optB88-vdW gives O₆PbPdPt₂ [Cmmm, orthorhombic] a density of states within about 0.2 eV of the Fermi level of 0.450 states/eV per atom. HSE06 gives Mo₈NbTaW₂ [P-1, triclinic] ((100) biaxial strain, ε = -1.2%) a calculated band gap of 0.00 eV. MACE-MPA-0 (machine-learned potential) gives CuHg2InTe4 [Cm] a lowest optical phonon at the zone centre (negative if imaginary) of 23.18 cm⁻¹. PET-OMat-S (machine-learned potential) predicts that AgGaMgTe₃ [Cm, monoclinic] has a shear modulus (Hill average) of 13.57 GPa, a Young's modulus (Hill average) of 36.26 GPa, a Poisson's ratio (Hill average) of 0.336, a longitudinal speed of sound in a polycrystal of 3.333 km/s, a transverse speed of sound in a polycrystal of 1.658 km/s and an elastic Debye temperature of 173.1 K.